First-principles data

Formula & System & Theory & Remark & Mean net Bader charge on interlayer H [e] & Minimum H-Ru internuclear distance [Å] \\
\hline
the hcp Ru(0001) / 12.3 H atoms per nm² / hcp Ru(0001) junction & listed from the bottom up, close-packed rows parallel & DFT-r2SCAN & an idealized interface & -0.23 & 1.91 \\